tetragonal Al5Ti2 in I4/mmm, neutral Ti vacancy, 35-atom cell, Ti-rich; OFR2 (remark: doubtful: it includes the strain energy of another functional's geometry); formation enthalpy 2.0 eV